First-principles data

crystal & symmetry & functional & remark & mixing energy relative to BP and GaP in the F-43m structure [meV/atom] \\
\hline
GaBP2 & P-4m2 & DFT-LDA & doubtful: it includes the strain energy of another functional's geometry & 218.7 \\